* VTaO4 in F222, no. 22: PET-OMat-S (machine-learned potential) (remark: not the ground state) isotropic shear modulus μ (Hill approximation) 60.47 GPa, E_VRH 162.4 GPa, maximum phonon frequency at Γ (simulation cell) 885.0 1/cm, Voigt-Reuss-Hill Poisson ratio ν_VRH 0.343, isotropic aggregate V_P 6.279 km/s, v_t (polycrystal) 3.072 km/s
* TlPbGaF6 in P3, no. 143: r2SCAN mean atomic volume 15.7 Å^3/atom
* MoC in Cmcm, no. 63, at 8 GPa: PET-OMAD-S (machine-learned potential) mean atomic volume 10.5 Å^3/atom
* CdAs2 in I4_122, no. 98, +1.6% uniaxial strain along [001], other dimensions held: PET-OMAD-S (machine-learned potential) min. optical phonon freq. at Γ (imag. as negative) 47.90 1/cm
* Fr2RbK3H6 in Cm, no. 8: r2SCAN min. optical phonon freq. at Γ (imag. as negative) 30.37 1/cm, average high-frequency dielectric constant 2.859, n_∞ (orientational average) 1.691
* Cs2Cd2SnTe4 in C2/m, no. 12, -3% uniaxial strain along [100]: HSE06 calculated minimum direct energy gap 2.118 eV
* LiYRhAs in F-43m, no. 216: TM E_f -0.79 eV/atom
* Ti3Mo2 in R-3m, no. 166: MACE-MPA-0 (machine-learned potential) min. optical phonon freq. at Γ (imag. as negative) 167.6 1/cm
* Ba3PCl3 in Pm-3m, on the lattice of Sr3PCl3: r2SCAN calculated minimum direct energy gap 0.652 eV
* AgCu8 in I4/mmm, no. 139, +1.6% biaxial strain in the (001) plane: HSE06 mean atomic volume 12.7 Å^3/atom
* BiNO2F6 in Cmmm, at 3 GPa: HSEsol calculated electronic band gap 5.15 eV
* TaMnIrAl in F-43m, no. 216, +0.75% uniaxial strain along [111]: r2SCAN E_strained − E_unstrained 0.898 meV atom⁻¹, σ (uniaxial, tension positive) 2.717 GPa
* In3Ga3AlP7 in R3m, no. 160: PBEsol (remark: without LO-TO splitting) ω_max(Γ) 440 1/cm
* Sn2Pb2S2TeSe in Pm, +1.2% uniaxial strain along [100]: DD-RSH-CAM calculated electronic band gap 0.92 eV
* IrPtGeSi in Pmn2_1, no. 31: PET-OMat-S (machine-learned potential) (remark: without LO-TO splitting) ω_max(Γ) 381 1/cm
* LaIr in R-3m, no. 166, on the lattice of LaCo: r2SCAN (remark: without LO-TO splitting) ω_max(Γ) 155 1/cm
* Rb2LuGaCl6 in R-3, no. 148: PET-OMAD-S (machine-learned potential) mean atomic volume 29.5 Å^3/atom
* CaO2 in C2/c: PBEsol E_f -2.06 eV/atom [experimental value: CaO2 (C11, I4/mmm): formation enthalpy -652.7 kJ/mol (298.15 K)]
* Mg2ScSn in P4/mmm, no. 123: LDA DOS within ~0.2 eV of E_F 0.388 states/eV per atom, average Fermi velocity 6.236 10⁵ m/s
* KAuS3 in C2/c, no. 15: PBEsol mean atomic volume 25.5 Å^3/atom
* Cs2HgGeSe4 in I-4: PBEsol E_f -0.71 eV/atom
* MgZnCd2Te4 in Cm, no. 8: PBEsol+D3(BJ) effective mass of electrons 0.10 mₑ
* Sn3TeSe5 in R3, no. 146: MGGAC reciprocal of the direction-averaged inverse hole effective mass 0.755 mₑ
* Cs2KAg3C6 in C2/m, no. 12: mBEEF effective mass of electrons 0.53 mₑ